Calculations on Pd2Cu7Al3 in Imm2 with r2SCAN meta-GGA yield a density of states within about 0.4 eV of the Fermi energy of 0.311 states/eV per atom.

With HSE06 hybrid DFT, we obtain for a neutral Br_Cl center in SrClBr in P4/nmm (24-atom supercell, referenced to the pure elements) (remark: doubtful: it includes the strain energy of another functional's geometry) a formation energy E_f of 0.46 eV.

Calculations on a neutral Va_In center (9-fold site) in In-Ga-Sn compound In5Ga2Sn4 in C2/m (33-atom simulation cell) with r2SCAN meta-GGA yield a density of states within about 0.4 eV of the Fermi energy of 0.448 states/eV per atom.

With r2SCAN meta-GGA, we obtain for a (110)-oriented surface of Ir-Co-Al compound IrCoAl2 in P4/mmm (film thickness 10.3 Å) a density of states within about 0.2 eV of the Fermi energy of 0.364 states/eV per atom, a DOS spin polarization near EF of -26.13 % and a maximum site-projected spin moment of 1.181 μ_B.

Calculations on a (10-10)-oriented surface of Y-Pt-In-Sn compound Y3PtIn3Sn2 in P-62m (film thickness 19.5 Å) with HSE12s (remark: doubtful: it includes the strain energy of another functional's geometry) yield a surface energy σ of 0.68 J m-2.

With r2SCAN meta-GGA, we obtain for a Zn_Tl center in palladium silver thallium chloride PdAgTl2Cl6 in Fm-3m (1/8 substitution) a substitution energy E_sub of 3.12 eV.

Calculations on the lanthanum gold silicide La3Au2Si4 in C2/m with DFT (PBEsol) yield a density of states within about 0.2 eV of the Fermi energy of 0.491 states/eV per atom, a Hill shear modulus of 57.76 GPa, a VRH Young's modulus of 144.9 GPa, a νH of 0.255, a polycrystalline longitudinal sound velocity of 4.770 km/s and a polycrystalline transverse sound velocity of 2.736 km/s.

With DFT (PBEsol), we obtain for the Mg-Fe-Rh compound Mg4FeRh5 in P4/mmm a volume per atom of 14.3 Å^3/atom.

With SevenNet-0 (machine-learned potential), we obtain for a neutral Va_Mg center in antifluorite Mg2Si (in the silicon-rich limit, using a cell of 48 atoms) a formation energy E_f of 1.01 eV.

Calculations on a (100)-oriented surface of La-Ir-Pd-Ga compound LaIrPdGa2 in P4/nmm (film thickness 4.3 Å) with DFT (PBEsol) yield a calculated bandgap energy of 0.00 eV.

With HSE06 hybrid DFT, we obtain for a (100)-oriented surface of calcium zinc silicide CaZn2Si2 in I4/mmm (film thickness 4.2 Å) (remark: doubtful) a density of states within about 0.2 eV of the Fermi energy of 0.220 states/eV per atom.

With HISS, we obtain for a (010)-oriented surface of Sr2GeO4 in Fddd (film thickness 7.8 Å) (remark: doubtful: it includes the strain energy of another functional's geometry) a surface energy σ of 1.06 J m-2.

Calculations on the europium gold arsenide EuAuAs in P6_3/mmc with r2SCAN meta-GGA yield a density of states within about 0.4 eV of the Fermi energy of 1.483 states/eV per atom, a DOS spin polarization near EF of 96.12 % and a maximum site-projected spin moment of 6.915 μ_B.

Calculations on Mo substituting for Ir in Cr3Ir in Pm-3n (1 in 8) with r2SCAN+rVV10+SOC yield a density of states within about 0.4 eV of the Fermi energy of 1.217 states/eV per atom.

Calculations on a (10-10)-oriented surface of potassium yttrium telluride KYTe2 in R-3m (film thickness 7.7 Å) with DFT (PBEsol) yield an ionization potential of 4.46 eV.

Calculations on the Ta-Ni-Cu compound TaNi6Cu5 in P2/m with DFT (PBEsol) yield a formation energy from the elements of -0.07 eV atom⁻¹.

Calculations on a (11-20)-oriented surface of Pb4SnSeTe4 in R-3m (film thickness 4.5 Å) with DFT (PBEsol) yield an ionization potential of 4.64 eV.

Calculations on MgCN2 in I-42d with HSE06 hybrid DFT yield a calculated widest band gap in the vicinity of the Fermi level of 5.404 eV and a calculated HOMO-LUMO gap of 5.404 eV.

With DFT (PBEsol), we obtain for a Bi_Te center (site 1 of 4) in a sheet of SnGeSb4Te8 (1/16 substitution) a WF of 4.82 eV.

Calculations on a (100)-oriented surface of Ta2Nb4CN5 in C2/m (film thickness 11.3 Å) with r2SCAN meta-GGA yield a WF of 3.61 eV.

With N12, we obtain for Y substituting for Mo in MoP in P3m1 (1 in 18) a density of states within about 0.4 eV of the Fermi energy of 0.446 states/eV per atom.

With HISS, we obtain for the (001) surface of Pt3Sn4 in C2/m (10.8 Å film) a calculated bandgap energy of 0.00 eV.

With HSE06 hybrid DFT, we obtain for a Cl_Te center (site 1 of 6) in mercury zinc telluride HgZn2Te3 in Cm (1/18 substitution) (remark: doubtful: it includes the strain energy of another functional's geometry) a substitution energy E_sub of 0.65 eV.

With DFT (PBEsol), we obtain for the cesium zinc indium phosphide CsZnInP2 in C2/m a minimum optical phonon frequency ω_min at the Γ point (imaginary modes negative) of 36.91 1/cm.

With optB88-vdW, we obtain for α-PbO2-type GeO2 in Pbcn a calculated widest band gap in the vicinity of the Fermi level of 2.066 eV and a calculated HOMO-LUMO gap of 2.066 eV. In the lab, GeO2 (rutile, P42/mnm) shows an optical gap of 5.35 eV (direct-allowed transition).

Calculations on a Cu_Mg center in MgAlNO in Pca2_1 (1/8 substitution) with vdW-DF-cx+U yield a net spin magnetization integrated over the cell of 1 μ_B and a maximum site-projected spin moment of 0.681 μ_B.

With r2SCAN meta-GGA, we obtain for the titanium iron platinum antimonide Ti2FePtSb2 in Fdd2 a unit-cell parameter a of 8.562 Å, a b-axis lattice constant of 8.568 Å and a unit-cell parameter c of 11.96 Å.

Calculations on the (10-10) surface of Ca3PtGa3Sn2 in P-62m (6.2 Å film) with HSE06 hybrid DFT yield a WF of 3.64 eV.

Calculations on a Ga_Sb center in palladium indium antimonide Pd2InSb in P-6m2 (1/8 substitution) with DFT (PBEsol) (remark: doubtful) yield a substitution energy E_sub of 0.07 eV.

Calculations on a neutral Va_S center (site 4 of 8) in Sn3Pt2S8Se2 in P3m1 (60-atom supercell, referenced to the pure elements) with rVV10 yield a formation energy E_f of 2.19 eV.

Calculations on the (100) surface of MgHfZn in P4/nmm (9.6 Å film) with optB88-vdW (remark: doubtful: it includes the strain energy of another functional's geometry) yield a surface energy σ of 1.36 J m-2.

Calculations on the (010) surface of Sr2PtZn in P21/m (6.6 Å film) with r2SCAN+SOC yield a WF of 2.78 eV.